Computed values

| Formula | Symmetry | Method | min. optical phonon freq. at Γ (imag. as negative) [cm-1] |
|---|---|---|---|
| Zr2Pb2CGe3 | Pmm2 | DFT-HSE06 | -104.4 |